First-principles data

Task: estimate the r2SCAN+D3(BJ)-ATM result for the (100) surface of Ga5As4Sb in I-4 (13.6 Å film) (remark: doubtful: it includes the strain energy of another functional's geometry).
Answer: surface energy per unit area 1.11 J/m²